DFT results

formula  space group  theory  formation enthalpy [eV/atom]
lithium yttrium fluoride  I41/a  r2SCAN+rVV10  -4.1